Crystal & Method & Remark & Thermodynamic threshold energy at 0 K [eV] \\
\hline
dissociative ionization of gaseous RhH by electron impact to give Rh + H⁺ + 2 e⁻ & ωB97M-V//ωB97X-D3(BJ) & not checked against measurements; a ground state's spin is unsure; an atom's spin-orbit lowering may be too small & 16.44 \\